Calculated properties

1. zinc monoxide (ZnO), Li-for-Zn substitution next to a Na-for-Zn substitution, -1 charge state, S = 1/2, symmetry close to C1: PBEsol on HSE06 geometries N↑ − N↓ summed over all Li atoms 0.00 electrons, N↑ − N↓ summed over all Na atoms 0.01 electrons, N↑ − N↓ summed over all O atoms 0.86 electrons, N↑ − N↓ summed over all Zn atoms 0.13 electrons